Simulation summary

Compound, Space group, Case, Theory, Result
tetragonal InZnAg₂, "I4/mmm, tetragonal", -, GGA-PBEsol, density of states within about 0.2 eV of the Fermi level 0.276 states/eV per atom; mean Fermi velocity 11.02 10⁵ m/s; shear modulus (Hill average) 18.64 GPa; Young's modulus (Hill average) 52.44 GPa; elastic constant C11 108.2 GPa; elastic constant C12 89.97 GPa
Sc8Hf2Zr, P-1, "(001) surface, 13.7 Å film", PET-OMat-S (machine-learned potential), surface energy 1.23 J/m2
PdZn3, I4/mmm, "neutral Zn vacancy (site 1 of 2), 36-atom cell, Zn-rich", GGA-PBEsol, defect formation energy 1.09 eV
orthorhombic Rb₄O₈I₃Cl, "Imm2, orthorhombic", -, GGA-PBEsol, hole mass (harmonic mean over directions) 1.033 m_e; energy of mixing from RbO2Cl and RbO2I in the Cmcm structure 11.04 meV/atom